With GGA-PBEsol, we obtain for Ta2MoO8 in Cmm2 a mean atomic volume of 13.8 Å³ per atom.

Calculations on Ti2Ir2BiSb in P-4m2 with optB88-vdW yield a lowest zone-centre optic mode frequency (negative when imaginary) of 64.19 cm⁻¹.